{"compound": "A15 Nb3Si (210) surface", "method": "r²SCAN", "γ_surf [J m-2]": 2.23}
{"compound": "Mg2Au", "space_group": "I4/mcm", "system": "(110) surface", "method": "r²SCAN", "γ_surf [J m-2]": 0.93}
{"compound": "pseudobrookite CoTi2O5 (110) surface", "method": "GGA-PBEsol", "γ_surf [J m-2]": 0.79}
{"compound": "Ca3Nb2O8 (101) surface", "space_group": "I41/a", "method": "r²SCAN", "γ_surf [J m-2]": 0.83}
{"compound": "ScZr3N4 (201) surface", "space_group": "Cmmm", "method": "r²SCAN", "γ_surf [J m-2]": 1.57}
{"compound": "In2PbTe (105) surface", "space_group": "I-42d", "method": "r2SCAN+rVV10", "γ_surf [J m-2]": 0.46}
{"compound": "ZnSiBi2 (211) surface", "space_group": "I-42d", "method": "r2SCAN+rVV10", "γ_surf [J m-2]": 0.64}
{"compound": "CuAs (0001) surface", "space_group": "P63/mmc", "method": "r²SCAN", "γ_surf [J m-2]": 0.67}
{"compound": "Sr3GeO5 (211) surface", "space_group": "I4cm", "method": "r²SCAN", "remark": "perhaps lowered by a distortion", "γ_surf [J m-2]": 1.10}
{"compound": "Zn2Sn2AsP3", "space_group": "C2", "system": "(31-1) surface", "method": "r²SCAN", "remark": "may be polar", "γ_surf [J m-2]": 0.90}
{"compound": "KMgAs", "space_group": "P4/nmm", "system": "(001) surface", "method": "r²SCAN", "γ_surf [J m-2]": 0.17}
{"compound": "BaMo3O10 (100) surface", "space_group": "P21/c", "method": "r²SCAN", "γ_surf [J m-2]": 0.22}
{"compound": "C49 TiSi2 (151) surface", "method": "r²SCAN", "γ_surf [J m-2]": 1.75}
{"compound": "Ba3SrMg2Si4O14", "space_group": "Cm", "system": "(010) surface", "method": "r²SCAN", "γ_surf [J m-2]": 1.37}
{"compound": "RhCu4 (110) surface", "space_group": "I4/m", "method": "r²SCAN", "γ_surf [J m-2]": 1.87}
{"compound": "MgSnP2 (001) surface", "space_group": "I-42d", "method": "r2SCAN+rVV10", "γ_surf [J m-2]": 0.98}
{"compound": "WPd2", "space_group": "Immm", "system": "(110) surface", "method": "GGA-PBEsol", "γ_surf [J m-2]": 2.32}
{"compound": "LiPN2", "space_group": "I-42d", "system": "(101) surface", "method": "r2SCAN+rVV10", "remark": "may be polar", "γ_surf [J m-2]": 2.60}
{"compound": "TaW3", "space_group": "Immm", "system": "(001) surface", "method": "r²SCAN", "γ_surf [J m-2]": 3.37}
{"compound": "Sc2SbS", "space_group": "P63/mmc", "system": "(20-21) surface", "method": "r²SCAN", "γ_surf [J m-2]": 0.93}
{"compound": "ordered PdIn0.5Ga0.5 (20-21) surface", "space_group": "P63/mmc", "method": "r²SCAN", "γ_surf [J m-2]": 1.27}
{"compound": "CrRh3 (100) surface", "space_group": "Pm-3m", "method": "r²SCAN", "γ_surf [J m-2]": 2.56}
{"compound": "FeSb2O6", "space_group": "P42/mnm", "system": "(101) surface", "method": "r²SCAN", "γ_surf [J m-2]": 0.96}
{"compound": "Ta2Ni3Ga (20-23) surface", "space_group": "P63/mmc", "method": "r²SCAN", "γ_surf [J m-2]": 2.57}